With r2SCAN+rVV10, we obtain for a loss peak (mostly the O-H stretch of hydrogen-bonded OH bonded to Si) in the infrared difference spectrum (after less before, reacting groups only, field normal to the surface, 20 cm-1 line width) of the step O-H* + O-Si(nPr)Cl2* → (O)2Si(nPr)Cl* + HCl (earlier: Si(nPr)Cl3 binds at O-H and loses Cl as HCl) on amorphous SiO$_2$ with 4.1 OH/nm² (A$_{cell}$ = 1.5 nm²) (remark: such values missed their lab check in r2SCAN+rVV10; one small patch, and a learned potential made the glass; the product may have lower forms) a vibrational frequency in the harmonic approximation of 3729 cm⁻¹.